Simulation summary

bare TiN(100), surface Ti atom (bonded to 5 N, and to C of the adsorbate; 0.1 Å above the adsorbate-free surface's top heavy atom) beside the adsorbed product of the step GaMe3 → GaMe2* + Me*, coverage 0.86 per nm² by PBEsol ΔSCF on r²SCAN+rVV10 geometries (remark: its lab check passed, but had no case like this; the program warned about the relaxation's electronic state; its calibration, in a metal, may not carry over; the product may have lower forms) -> Ti 2p3/2 core-level binding energy (CLBE, Fermi-level reference, aligned to one measured peak) 455.03 eV